{"compound": "monoclinic Co3Se4O10Cl2", "space_group": "C2/m", "system": "iron at the cobalt position (site 2 of 2), 1 in 6", "method": "PBEsol+DMFT", "largest long-lived d-shell local moment in the paramagnetic state [μB]": 3.848, "largest equal-time local magnetic moment of any d shell [μB]": 3.868}
{"compound": "FeIr4Zn", "system": "(110) slab, about 8 Å thick, with Mn for the outermost Fe", "method": "DFT (r2SCAN)", "remark": "doubtful", "workfunction [eV]": 5.09}
{"compound": "Pt4MgGa5", "space_group": "Cm", "method": "PET-OMat-S (machine-learned potential)", "bulk modulus B [GPa]": 122}
{"compound": "rhombohedral Cs2RbK2LiBi2", "space_group": "R3m", "method": "hybrid DFT (HSE06)", "m_h* (harmonic average over directions) [m₀]": 1.083, "isotropic shear modulus μ (Hill approximation) [GPa]": 5.65, "aggregate Young's modulus Y (VRH) [GPa]": 14.49, "enthalpy of mixing ΔH_mix from the R-3m end members Rb3K2LiBi2 and Cs3K2LiBi2 [meV per atom]": -1.023, "ν_VRH": 0.283, "polycrystalline P-wave velocity [km/s]": 2.147}